DFT results

Ti8SnGeN4O2 (space group Imm2) | DFT-LDA (remark: doubtful: it includes the strain energy of another functional's geometry) | energy of mixing from Ti4SnN2O and Ti4GeN2O in the P-6m2 structure 3.966 meV/atom